Computed values

Q: What does r²SCAN+SOC give for the (110) face of La3NPSb (P2_1/m, #11) (11.5 Å thick layer)?
A: The conduction band minimum below the vacuum level is 2.93 eV.

Task: estimate the TASK result for the (010) surface of SrInClBr2 (P21/m) (14.1 Å film).
Answer: conduction band minimum below the vacuum level 1.01 eV

Q: What does HSE06 give for the (11-20) surface of Sc6ReO12 (R-3) (9.2 Å film)?
A: The conduction band minimum below the vacuum level is 1.85 eV.

Q: What does HSE06 give for the (100) face of RbNaSe (P4/nmm, #129) (9.6 Å thick layer)?
A: The conduction band minimum below the vacuum level is 1.57 eV.

Task: estimate the PBEsol result for the (100) face of ferric arsenate (Pmn2_1, #31) (11.6 Å thick layer) (remark: not the ground state).
Answer: conduction band minimum below the vacuum level 6.72 eV

Q: What does r2SCAN give for a (100) thin film of ordered Mg0.25Zn0.75O (thickness t ≈ 11 Å)?
A: The conduction band minimum below the vacuum level is 3.22 eV.

Task: estimate the PBEsol+D3(BJ) result for the (100) face of SnGe4C (I-4m2, #119) (3.8 Å thick hydrogen-passivated film).
Answer: conduction band minimum below the vacuum level 3.92 eV

Q: What does SCAN give for the (11-20) surface of AgBr3 (R-3m) (4.2 Å film)?
A: The conduction band minimum below the vacuum level is 5.21 eV.

Q: What does r²SCAN+D3(BJ) give for a 2D slab of Bi2Sb2Se3Te3 (P2/m, #10) (N = 2 layers)?
A: The conduction band minimum below the vacuum level is 4.80 eV.

Q: What does PBEsol give for the (10-11) face of SrMg2As2 (P-3m1, #164) (13.5 Å thick layer)?
A: The conduction band minimum below the vacuum level is 2.49 eV.

Task: estimate the HSE06 result for the (010) surface of GeSiO4 (Cmmm) (9.2 Å film).
Answer: conduction band minimum below the vacuum level 4.61 eV

Task: estimate the HISS result for a (11-20) thin film of ordered Mg0.25Zn0.75Te (thickness t ≈ 11 Å).
Answer: conduction band minimum below the vacuum level 2.93 eV

Task: estimate the PBEsol result for the (11-20) face of LiMgH3 (R-3, #148) (9.9 Å thick layer).
Answer: conduction band minimum below the vacuum level 2.15 eV

Task: estimate the r2SCAN result for the (010) surface of TiGeN2O (Cc) (12.0 Å film).
Answer: conduction band minimum below the vacuum level 3.15 eV

Q: What does PBEsol give for the (10-10) face of cesium hexachlorostannate (P-3m1, #164) (18.7 Å thick layer)?
A: The conduction band minimum below the vacuum level is 3.66 eV.

Q: What does r²SCAN+rVV10 give for the (100) face of ordered Hg0.5Zn0.5Te (Pna2_1, #33) (7.7 Å thick layer)?
A: The conduction band minimum below the vacuum level is 3.86 eV.

Q: What does r2SCAN give for the (010) surface of Li2BrI (Cm) (8.6 Å film)?
A: The conduction band minimum below the vacuum level is 1.72 eV.

Task: estimate the r2SCAN result for the (100) face of CaMgGe (Pnma, #62) (18.5 Å thick layer).
Answer: conduction band minimum below the vacuum level 1.81 eV

Q: What does PBEsol give for a (100) thin film of YInGaN3 (roughly 11 angstroms thick, using the ordered phase's crystallographic axes, outermost nitrogen atoms replaced by antimony)?
A: The conduction band minimum below the vacuum level is 3.99 eV.

Task: estimate the r²SCAN+D3(BJ) result for a 2D slab of ordered ZrS1.75Se0.25 (Cm, #8) (N = 3 layers).
Answer: conduction band minimum below the vacuum level 5.32 eV

Task: estimate the HSE06+D3 result for a sheet of Al2S2Se (C2/m) (2 layers).
Answer: conduction band minimum below the vacuum level 3.38 eV

Task: estimate the LDA result for a sheet of ZrSn2S2Se4 (C2/m) (2 layers).
Answer: conduction band minimum below the vacuum level 5.89 eV

Task: estimate the PBEsol result for the (100) face of BaAg2SiS2Te2 (C2, #5) (7.1 Å thick layer).
Answer: conduction band minimum below the vacuum level 3.54 eV

Q: What does LDA give for the (001) face of CsVSe2 (C2/c, #15) (5.3 Å thick layer)?
A: The conduction band minimum below the vacuum level is 3.39 eV.